First-principles data

HSE03 run on Pt6AgSn (P4/mmm), neutral nitrogen interstitial, 32-atom cell finished: density of states N(E) averaged over approximately EF ± 0.4 eV = 0.580 states/eV per atom
r2SCAN+SOC run on MgSc2Ge2 (P4/mbm), neutral C interstitial, 30-atom cell finished: density of states N(E) averaged over approximately EF ± 0.4 eV = 0.332 states/eV per atom
DFT (LDA) run on Ca2AgZn4Ge3 (P-4m2), neutral Ge vacancy (4-fold site), 30-atom cell (remark: doubtful: the cell's symmetry or starting geometry may have kept it from a lower structure) finished: density of states N(E) averaged over approximately EF ± 0.4 eV = 0.353 states/eV per atom
mBEEF run on cubic PdSe2 finished: density of states N(E) averaged over approximately EF ± 0.4 eV = 0.546 states/eV per atom